Computed values

Q: What does PET-MAD-S 1.6 (machine-learned potential) give for ordered Ba2CuAs0.5P0.5 [P2/m]?
A: The formation energy is -0.63 eV per atom.

Task: estimate the GGA-PBEsol result for Ca2Pd4SiGeP2 [Amm2].
Answer: formation energy -0.88 eV per atom

Q: What does r²SCAN give for H3RbSi [P21/m]?
A: The formation energy is -0.19 eV per atom.

Task: estimate the PET-OMat-S (machine-learned potential) result for PtB [P63/mmc].
Answer: formation energy 0.01 eV per atom

Q: What does GGA-PBEsol give for SnF3 [Fm-3m]?
A: The formation energy is -2.41 eV per atom.

Task: estimate the SCAN result for Zr3TaN [Pm-3m] (remark: doubtful: it includes the strain energy of another functional's geometry).
Answer: formation energy -0.76 eV per atom

Task: estimate the HSE result for CaRhCu4 [F-43m] (remark: doubtful: it includes the strain energy of another functional's geometry).
Answer: formation energy -0.08 eV per atom

Task: estimate the MACE-MPA-0 (machine-learned potential) result for CrMoN [P4/nmm].
Answer: formation energy -0.31 eV per atom

Task: estimate the HSE result for ordered NbZr0.5Ti0.5N2 [P3m1] (remark: doubtful: it includes the strain energy of another functional's geometry).
Answer: formation energy -1.48 eV per atom

Q: What does BLYP give for ordered Sn0.2Ge0.8Se0.4Te0.6 [Cm] (remark: doubtful: it includes the strain energy of another functional's geometry)?
A: The formation energy is -0.05 eV per atom.

Task: estimate the PET-OMat-S (machine-learned potential) result for Al2AsBi4Ga3 [Imm2].
Answer: formation energy 0.01 eV per atom

Q: What does optB88-vdW give for Ni5Sn [R32] (remark: doubtful: it includes the strain energy of another functional's geometry)?
A: The formation energy is -0.05 eV per atom.

Task: estimate the r²SCAN result for H6InKRu [P312].
Answer: formation energy -0.19 eV per atom

Q: What does r²SCAN give for As4HgSc4Se [R3m]?
A: The formation energy is -0.97 eV per atom.

Q: What does PET-MAD-S 1.6 (machine-learned potential) give for MgIn2Se4 [P-42m]?
A: The formation energy is -0.93 eV per atom.

Q: What does LAK give for O2Sc2Te [P-3m1]?
A: The formation energy is -2.90 eV per atom.

Task: estimate the rVV10 result for AuClO [P-1].
Answer: formation energy -0.16 eV per atom

Q: What does HSE give for Al3In4P6Sb [Cm]?
A: The formation energy is -0.44 eV per atom.

Task: estimate the PBEsol+D3(BJ) result for CsF6LiZn [P312].
Answer: formation energy -1.99 eV per atom

Q: What does GGA-PBEsol give for Pb4SSe3 [Pmmm]?
A: The formation energy is -0.54 eV per atom.

Task: estimate the PET-MAD-S 1.6 (machine-learned potential) result for HfRuTe [F-43m].
Answer: formation energy -0.68 eV per atom

Task: estimate the GGA-PBEsol result for CoCuPt8 [Cmmm].
Answer: formation energy -0.02 eV per atom

Task: estimate the r²SCAN result for InGa3PSbAs2 [Pmm2].
Answer: formation energy -0.37 eV per atom

Task: estimate the optPBE-vdW result for ordered Cd0.6Zn0.4Se0.4S0.4Te0.2 [Imm2].
Answer: formation energy -0.65 eV per atom